DFT results

C substituting for B in TbIr3B2 in P6/mmm (1 in 12) was studied in DFT-PBEsol, where its lattice constant a equals 5.400 Å, its lattice constant c equals 3.122 Å, its mean distance from the doped site to its 6 nearest neighbours equals 2.153 Å and its change in volume per atom equals -0.174 %.
Within DFT (r2SCAN), lanthanum replacing yttrium (LaY) in tetragonal Y₂MnS₄ in No. 141 (1 out of 8) is found to have a lattice constant a of 7.887 Å, a lattice constant c of 11.15 Å, a mean distance from the doped site to its 6 nearest neighbours of 2.859 Å and a change in volume per atom of 1.686 %.